When orthorhombic AlRh [Cmmm] is calculated with DFT-r2SCAN, the ρ is 8.169 g/cc, the average distance from each atom to its closest neighbor is 2.578 angstrom, the lattice constant a is 4.209 angstrom, the lattice parameter b is 4.210 angstrom, the lattice constant c is 2.980 angstrom and the ⟨d⟩ from the Rh site to its 11 NNs is 2.687 angstrom. In experiments on AlRh (Pm-3m), the density is 8.1 g/cm³ (X-ray).
We ran PET-MAD-S 1.6 (machine-learned potential) on rhombohedral Pb3SnS3Se [R3m] and found that its heat of formation is -0.62 eV per atom.
When Ti6PdPt [Pm-3] (+1.5% biaxial strain in the (110) plane) is calculated with EAM (force field), the strain energy Es is 2.991 meV/atom and the average in-plane normal stress (+ tensile, − compressive) is 1.817 GPa.
We ran DFT-r2SCAN on tetragonal In2GaAsSb2 [P-4m2] (pressure: 2 GPa) and found that its change in cell volume is -3.659 %.